Computed values

DFT-r2SCAN run on rhombohedral Sr3PdPt6B2 (space group No. 166) finished: first-neighbor distance r(Pt–B) = 2.18 angstrom, first-neighbor distance r(Pd–Pt) = 2.86 angstrom, first-neighbor distance r(Sr–Pt) = 3.17 angstrom, first-neighbor distance r(Sr–Pd) = 3.27 angstrom